{"formula": "the transition state of the gas-phase protolysis RuCl2(CO)3 + HI → RuClI(CO)3 + HCl", "case": "singlet path", "xc": "ωB97X-D3(BJ)", "modulus of the imaginary frequency ω‡ [cm⁻¹]": 281, "net Hirshfeld charge on the first reactant moiety [e]": -0.16}
{"formula": "TS of the protolysis TaF5(g) + CH3C(O)OH(g) → Ta(CH3C(O)O)F4(g) + HF(g)", "case": "singlet reaction channel", "xc": "ωB97X-D3(BJ)", "modulus of the imaginary frequency ω‡ [cm⁻¹]": 183, "net Hirshfeld charge on the first reactant moiety [e]": -0.04}
{"formula": "second transition state for cleavage of the Nb–O bond in the Nb2O5 cluster model NbO(OH)2-ONbO(OH)2 by HF2⁻ in water", "case": "3 further explicit waters, etchant at 1 mol/L, a path on which the metal first binds the new group; at this point: Nb-F forms", "xc": "B3LYP-D4/C-PCM", "modulus of the imaginary frequency ω_i [cm⁻¹]": 77}
{"formula": "the transition state of the gas-phase abstraction Rh(MeCp)(chd) + OH → Rh(cyclo[CH2CHCHCHCHCH])(MeCp) + H2O", "case": "doublet path; chd: 1,3-cyclohexadiene", "xc": "ωB97X-D3(BJ)", "modulus of the imaginary frequency ω‡ [cm⁻¹]": 1674, "Rh–O distance for the extra bond between the two reactants [Å]": 2.10, "MBO(Rh–O) for the additional bond between reactants 1 and 2": 0.48, "net Hirshfeld charge on the first reactant moiety [e]": 0.17, "net spin population on the first reactant fragment": 0.92}
{"formula": "transition state of the gas-phase abstraction Ni(dmap)2 + OH → Ni(CH3N(CH2)CH2CH(CH3)O)(dmap) + H2O", "case": "doublet path; dmap: 1-dimethylamino-2-propoxide", "xc": "ωB97X-V", "modulus of the imaginary frequency ω‡ [cm⁻¹]": 334, "Ni–O distance for the extra bond between the two reactants [Å]": 1.85, "MBO(Ni–O) for the additional bond between reactants 1 and 2": 0.68, "net Hirshfeld charge on the first reactant moiety [e]": 0.22, "net spin population on the first reactant fragment": 0.92}
{"formula": "gas-phase protonolysis TS for In(CH3)(OH)2 + H2O → In(OH)3 + CH4", "case": "singlet reaction channel", "xc": "ωB97X-D3(BJ)", "modulus of the imaginary frequency ω‡ [cm⁻¹]": 1463, "net Hirshfeld charge on the first reactant moiety [e]": 0.08}
{"formula": "transition structure for formation of RhHCl2 and GeH3Cl via gas-phase ligand exchange of RhCl3 with GeH4", "case": "singlet channel, step 2 out of 2", "xc": "ωB97X-D3(BJ)", "modulus of the imaginary frequency ω‡ [cm⁻¹]": 98, "Rh–Ge distance for the extra bond between the two reactants [Å]": 2.66, "MBO(Rh–Ge) for the additional bond between reactants 1 and 2": 0.37, "net Hirshfeld charge on the first reactant moiety [e]": -0.19}
{"formula": "the transition state of the gas-phase insertion SiH2Cl2 + GeH2 → GeH3SiHCl2", "case": "singlet path", "xc": "ωB97X-D3(BJ)", "modulus of the imaginary frequency ω‡ [cm⁻¹]": 181, "net Hirshfeld charge on the first reactant moiety [e]": 0.03}